Calculations on GaAlSe3 (C2/m, No. 12) (-1% biaxial strain in the (001) plane) with PBE (remark: doubtful: the gap is so narrow that the bands may be inverted) yield a hole mass (harmonic mean over directions) of 0.469 m_e.

With LDA, we obtain for ordered AlAs0.875Sb0.125 (Pm, No. 6) (-1.2% uniaxial strain along [010]) a hole mass (harmonic mean over directions) of 0.282 m_e.

Calculations on Pb3Se2Te (C2/m, No. 12) (+2% biaxial strain in the (001) plane, other dimensions held) with LDA (remark: doubtful: the gap is so narrow that the bands may be inverted) yield a hole mass (harmonic mean over directions) of 0.106 m_e.

With r2SCAN+D3(BJ), we obtain for ordered Sr0.5Ba0.5TiO3 (P4/mmm, No. 123) (-1% biaxial strain in the (001) plane) a hole mass (harmonic mean over directions) of 1.168 m_e, an energy relative to the unstrained cell of 3.013 meV/atom and a mean in-plane stress, positive in tension of -4.038 GPa.

Calculations on ScIn2GaO6 (R3, No. 146) with PBE (remark: doubtful) yield a hole mass (harmonic mean over directions) of 1.944 m_e.

Calculations on ordered K1.5Na0.5WO3 (P-3, No. 147) with MS2 yield a hole mass (harmonic mean over directions) of 3.115 m_e.

Calculations on BaSnO3 (I4/m, No. 87) with r²SCAN (remark: doubtful) yield a hole mass (harmonic mean over directions) of 7.071 m_e.

Calculations on ScInAlGaO6 (R3, No. 146) with PBEsol (remark: doubtful) yield a hole mass (harmonic mean over directions) of 2.184 m_e.

With PBE, we obtain for PbTi2SnO6 (R32, No. 155) a hole mass (harmonic mean over directions) of 0.496 m_e.

With PBE+D3(BJ), we obtain for ordered InSe0.5S0.5 (Pm, No. 6) (-2.4% biaxial strain in the (001) plane) a hole mass (harmonic mean over directions) of 0.258 m_e, an energy relative to the unstrained cell of 8.732 meV/atom and a mean in-plane stress, positive in tension of -2.146 GPa.

Calculations on ordered PbZr0.5Ti0.5O3 (P4/mmm, No. 123) with PBE (remark: doubtful) yield a hole mass (harmonic mean over directions) of 0.473 m_e.

Calculations on Tl3AsSe2S (Cm, No. 8) (+1.6% uniaxial strain along [001]) with LDA (remark: doubtful: the gap is so narrow that the bands may be inverted) yield a hole mass (harmonic mean over directions) of 0.255 m_e.